Simulation summary

Crystal & Symmetry & Case & expt. & Functional & Result \\
\hline
LiNb2S4 & P-3m1 & - & - & r2SCAN & density 4.29 g/cm³; energy above competing phases 29 meV/atom; cohesive energy 5.14 eV/atom; states at Fermi level 0.40 per eV per atom \\
Ta3Mo4 & I4/mmm & - & - & r2SCAN & density 13.33 g/cm³; energy above competing phases 0 meV/atom; cohesive energy 6.83 eV/atom; states at Fermi level 0.47 per eV per atom \\
Ca8Y7Bi8ZrSe32 & C2/m & - & - & r2SCAN & density 5.42 g/cm³; energy above competing phases 40 meV/atom; cohesive energy 4.23 eV/atom \\
Mg(OH)F & Pnma & - & Mg(OH)F (phase not stated): density = 2.743 g/cm³ (X-ray density, X-ray cell volume) & r²SCAN+rVV10 & density 2.83 g/cm³; energy above competing phases -5 meV/atom; cohesive energy 4.63 eV/atom \\
Cs3AcF6 & P21/c & - & - & r2SCAN & density 4.67 g/cm³; energy above competing phases 50 meV/atom; cohesive energy 4.58 eV/atom \\
Pt4Cu3Sb & I4/mmm & - & - & r2SCAN & density 15.64 g/cm³; energy above competing phases 23 meV/atom; cohesive energy 4.84 eV/atom; states at Fermi level 0.31 per eV per atom \\
Ba3P6O6N8 & P-3 & - & - & r²SCAN+rVV10 & density 4.50 g/cm³; energy above competing phases -78 meV/atom; cohesive energy 5.49 eV/atom \\
FeCd11As24 & C222 & - & - & r²SCAN+rVV10 & density 5.81 g/cm³; energy above competing phases 41 meV/atom; cohesive energy 2.68 eV/atom \\
Heusler Fe2CrAl & - & - & - & r2SCAN & density 6.59 g/cm³; energy above competing phases 176 meV/atom; cohesive energy 4.10 eV/atom; states at Fermi level 0.60 per eV per atom \\
Y4Al2O9 & P2_1/c & - & density = 4.497 g/cm³ (ceramic, 99.5% dense, spark plasma sintered at 1800 C, Archimedes) & r2SCAN & density 4.51 g/cm³; energy above competing phases 20 meV/atom; cohesive energy 6.98 eV/atom \\
Sc5In2Bi2 & Cmce & - & - & r2SCAN & density 6.47 g/cm³; energy above competing phases -9 meV/atom; cohesive energy 3.95 eV/atom; states at Fermi level 0.53 per eV per atom \\
Sc2GeS4 & Pnma & - & - & r2SCAN & density 3.25 g/cm³; energy above competing phases 78 meV/atom; cohesive energy 4.97 eV/atom \\
Mn3Co4Ga & I4/mmm & - & - & r2SCAN & density 8.33 g/cm³; cohesive energy 4.07 eV/atom \\
ScFe4Si2 & Pnnm & - & - & r2SCAN & density 5.85 g/cm³; energy above competing phases 18 meV/atom; cohesive energy 4.96 eV/atom; states at Fermi level 0.49 per eV per atom \\
In2Ti5N3 & R-3m & - & - & r2SCAN & density 6.37 g/cm³; energy above competing phases 12 meV/atom; cohesive energy 5.60 eV/atom; states at Fermi level 0.59 per eV per atom \\
ZrAgIn & F-43m & - & - & r2SCAN & density 7.69 g/cm³; energy above competing phases 135 meV/atom; cohesive energy 3.81 eV/atom \\
MgGaVO4 & P4_122 & - & - & r²SCAN+U & density 4.81 g/cm³; energy above competing phases -11 meV/atom \\
MgSnAsP & I212121 & - & - & r2SCAN & density 3.93 g/cm³; energy above competing phases 3 meV/atom; cohesive energy 3.22 eV/atom \\
larnite (Ca2SiO4) & - & - & density = 3.27 g/cm³ (β, 298 K) & r2SCAN & density 3.33 g/cm³; energy above competing phases 14 meV/atom; cohesive energy 6.20 eV/atom \\
La3Mg3Ru2 & P4/mmm & - & - & r²SCAN+rVV10 & density 5.82 g/cm³; energy above competing phases 107 meV/atom; cohesive energy 4.05 eV/atom; states at Fermi level 0.48 per eV per atom \\
ZrSnTe4 & P2/m & - & - & r2SCAN & density 5.85 g/cm³; energy above competing phases 80 meV/atom; cohesive energy 3.56 eV/atom; states at Fermi level 0.35 per eV per atom \\
LiPdPt6 & Fm-3m & - & - & r2SCAN & density 18.07 g/cm³; energy above competing phases -1 meV/atom; cohesive energy 5.22 eV/atom; states at Fermi level 1.05 per eV per atom \\
V6Cr3Mn & P21/m & no spin & - & r2SCAN & density 7.01 g/cm³; cohesive energy 4.17 eV/atom; states at Fermi level 0.871 per eV per atom \\
BaMn3O6 & C2/m & - & - & r²SCAN+U & density 5.64 g/cm³; energy above competing phases 58 meV/atom; states at Fermi level 0.13 per eV per atom \\